Calculated properties

H2O* + O* → 2 OH* on the Ru(0001) surface by rev-vdW-DF2 => length of the breaking O-H bond in the transition state 1.30 angstrom, d_TS(H-O), forming bond 1.16 angstrom, magnitude of the TS imaginary frequency with the slab atoms held fixed 786 1/cm, Q_ads^TS (Bader, net) -0.92 e, ΔZPE‡ (forward) -0.11 eV
CH3CH2OH* + F* → CH3CH2O* + HF* on Rh(111) by rev-vdW-DF2 => length of the breaking O-H bond in the transition state 2.09 angstrom, d_TS(H-F), forming bond 0.95 angstrom, magnitude of the TS imaginary frequency with the slab atoms held fixed 166 1/cm, Q_ads^TS (Bader, net) -0.47 e, ΔZPE‡ (forward) -0.06 eV
CHOH* dissociation to HCO* + H* at the (321) surface of molybdenum by rev-vdW-DF2 => length of the breaking O-H bond in the transition state 1.32 angstrom, magnitude of the TS imaginary frequency with the slab atoms held fixed 1433 1/cm, Q_ads^TS (Bader, net) -1.07 e, ΔZPE‡ (forward) -0.19 eV